Computed values

We ran DFT (r2SCAN) on AgSi2BO6 in C2/c and found that its F_vib including zero-point energy at 50 K is 100 meV per atom, its F_vib including zero-point energy at 100 K is 98 meV per atom, its F_vib including zero-point energy at 200 K is 90 meV per atom, its F_vib including zero-point energy at 298 K is 76 meV per atom, its F_vib including zero-point energy at 600 K is 5 meV per atom and its F_vib including zero-point energy at 1000 K is -139 meV per atom.

We ran r2SCAN+U on GeV2O4F2 in Pnma and found that its square root of the per-axis mean-square displacement (MSD) of Ge at 0 K is 0.034 Å, its square root of the per-axis mean-square displacement (MSD) of V at 0 K is 0.038 Å, its square root of the per-axis mean-square displacement (MSD) of O at 0 K is 0.053 Å and its square root of the per-axis mean-square displacement (MSD) of F at 0 K is 0.062 Å.

When davemaoite (CaSiO3) in Pm-3m is calculated with DFT (r2SCAN), the highest infrared-active longitudinal optical mode frequency is 900 cm^-1.

When Mg3In2S6 in R3 (at a temperature of 300 K) is calculated with r2SCAN+rVV10, the upper cut-off frequency enclosing 50% of the integrated spectral thermal conductivity κ(ω) is 35 cm^-1 and the upper cut-off frequency enclosing 90% of the integrated spectral thermal conductivity κ(ω) is 127 cm^-1.

When electron transport in Ba2SnTe2S2 in P21/m is calculated with HSE06 + spin-orbit coupling, the peak relaxation-time-normalized power factor at 300 K with S at least 100 μV K⁻¹ in absolute value is 4.7 ×10¹⁰ W/(m K² s), the peak relaxation-time-normalized power factor at 600 K with S at least 100 μV K⁻¹ in absolute value is 16 ×10¹⁰ W/(m K² s) and the peak relaxation-time-normalized power factor at 900 K with S at least 100 μV K⁻¹ in absolute value is 36 ×10¹⁰ W/(m K² s).

When CuMgInTe3 in Cm (at a temperature of 300 K) is calculated with r2SCAN+rVV10, the upper cut-off frequency enclosing 50% of the integrated spectral thermal conductivity κ(ω) is 30 cm^-1 and the upper cut-off frequency enclosing 90% of the integrated spectral thermal conductivity κ(ω) is 62 cm^-1.

We ran hybrid DFT (HSE06) on TmOI in P4/nmm and found that its clamped-ion dielectric permittivity ε(∞) is 4.41, its optical refractive index is 2.10, its birefringence Δn is 0.175, its normal-incidence reflectivity from ε∞ is 0.126 and its electronic polarisability is 8.61 Å³ per formula unit.

When electron transport in PbZrO3 in P21/c is calculated with HSE06 + spin-orbit coupling, the (PF/τ)_max (300 K) is 14 ×10¹⁰ W/(m K² s), the (PF/τ)_max (600 K) is 28 ×10¹⁰ W/(m K² s) and the (PF/τ)_max (900 K) is 37 ×10¹⁰ W/(m K² s).

We ran r2SCAN+rVV10 on GeS in Cmcm (remark: has imaginary modes) and found that its wavenumber of the most imaginary phonon mode is -156 cm^-1, its maximum phonon frequency is 341 cm^-1 and its highest zone-center longitudinal optical phonon frequency is 339 cm^-1.

We ran DFT (r2SCAN) on β-Mn3Al9Si and found that its rms displacement of Mn along c at 298 K is 0.059 Å, its Mn RMS displacement ⊥ c at 298 K is 0.061 Å, its rms displacement of Al along c at 298 K is 0.082 Å, its Al RMS displacement ⊥ c at 298 K is 0.076 Å, its rms displacement of Si along c at 298 K is 0.060 Å and its Si RMS displacement ⊥ c at 298 K is 0.072 Å.

We ran r2SCAN+rVV10 on Ag2HgSnS4 in I-42m (remark: without LO-TO splitting) and found that its maximum zone-center phonon frequency (no LO-TO splitting) is 341 cm^-1.

We ran hybrid DFT (HSE06) on Sr4As2O in I4/mmm and found that its clamped-ion dielectric permittivity ε(∞) is 6.58, its optical refractive index is 2.57, its birefringence Δn is 0.085, its normal-incidence reflectivity from ε∞ is 0.193 and its electronic polarisability is 29.5 Å³ per formula unit.

We ran r2SCAN+U on Mg4NiO5 in C2/m (at 600 K) and found that its upper cut-off frequency enclosing 50% of the integrated spectral thermal conductivity κ(ω) is 118 cm^-1 and its upper cut-off frequency enclosing 90% of the integrated spectral thermal conductivity κ(ω) is 377 cm^-1.

We ran DFT (r2SCAN) on 6H-perovskite Ba3CaSb2O9 and found that its Sb–O nearest-neighbor distance is 1.93 Å, its Ca–O nearest-neighbor distance is 2.27 Å and its Ba–O nearest-neighbor distance is 2.70 Å.

When SbBO4 in I41/amd is calculated with DFT (r2SCAN), the average phonon frequency of the Sb atoms is 231 cm^-1, the average phonon frequency of the B atoms is 785 cm^-1 and the average phonon frequency of the O atoms is 548 cm^-1.

When Sr2BiAlSe5 in Cmc21 (at 300 K) is calculated with r2SCAN+rVV10, the phononic part of the thermal conductivity is 1.3 W/(m·K), the monoisotopic lattice thermal conductivity is 1.3 W/(m·K), the lattice thermal conductivity at a crystallite size of 100 nm is 1.0 W/(m·K), the thermal diffusivity due to phonons is 0.90 mm²/s, the volumetric heat capacity at constant volume is 1.45 MJ/(m³ K) and the anharmonic phonon linewidth as a percentage of phonon frequency (weighted by heat capacity) is 2.0.

We ran r2SCAN + spin-orbit coupling on hole transport in ScNiP in Pnma (remark: The undoped crystal's own electrons and holes change the coefficient by 10 μV/K or more up to 10²⁰ per cm³ at 300 K, up to 10²⁰ at 600 K and up to 10²¹ at 900 K, and the second set's often at heavier doping and lower temperature too. Those values, of which some even have their sign reversed, hang on the overlap, and on giving electrons and holes the same relaxation time. r2SCAN can close a real gap. HSE06 gives these bands no gap) and found that its Seebeck coefficient (1e+18 cm⁻³ doping, 600 K) is -34 uV/K, its Seebeck coefficient (1e+19 cm⁻³ doping, 600 K) is -31 uV/K, its Seebeck coefficient (1e+20 cm⁻³ doping, 600 K) is -3 uV/K and its Seebeck coefficient (1e+21 cm⁻³ doping, 600 K) is 54 uV/K.

We ran DFT (r2SCAN) on RbEuO2 in R-3m and found that its averaged Rb self-IFC is 46 N/m, its averaged Eu self-IFC is 195 N/m and its averaged O self-IFC is 93 N/m.

When Sr4NiRe2O12 in R-3m is calculated with hybrid DFT (HSE06), the clamped-ion dielectric permittivity ε(∞) is 4.52, the optical refractive index is 2.13, the birefringence Δn is 0.019, the normal-incidence reflectivity from ε∞ is 0.130 and the electronic polarisability is 30.4 Å³ per formula unit.

We ran r2SCAN+rVV10 on LaAuTe2 in Pbcm (at a temperature of 300 K) and found that its phononic part of the thermal conductivity is 1.2 W/(m·K), its monoisotopic lattice thermal conductivity is 1.2 W/(m·K), its lattice thermal conductivity at a crystallite size of 100 nm is 0.95 W/(m·K), its thermal diffusivity due to phonons is 0.87 mm²/s, its volumetric heat capacity at constant volume is 1.39 MJ/(m³ K) and its anharmonic phonon linewidth as a percentage of phonon frequency (weighted by heat capacity) is 2.5.

When Ca2ZnSnF8 in P2/m is calculated with DFT (r2SCAN) (remark: has imaginary modes), the clamped-ion dielectric permittivity ε(∞) is 2.69, the optical refractive index is 1.64, the birefringence Δn is 0.035, the normal-incidence reflectivity from ε∞ is 0.059, the electronic polarisability is 13.9 Å³ per formula unit and the highest infrared-active longitudinal optical mode frequency is 451 cm^-1.

We ran r2SCAN+U on CoV3O8 in P1 (at a temperature of 300 K) and found that its phonon frequency below which 50% of the heat is carried for a grain size of 100 nm is 83 cm^-1 and its phonon frequency below which 90% of the heat is carried for a grain size of 100 nm is 276 cm^-1.

When MgHgSi2P4 in I-4 is calculated with r2SCAN + spin-orbit coupling, the 900 K conductivity-to-relaxation-time ratio (undoped) is 0.00020 ×10¹⁸ per Ω m s.

When Ca2ZnP2 in Cmc21 (at a temperature of 600 K) is calculated with DFT (r2SCAN), the κ_lat (a axis) is 2.1 W/(m·K), the b-axis lattice thermal conductivity is 1.1 W/(m·K) and the κL,c is 1.5 W/(m·K).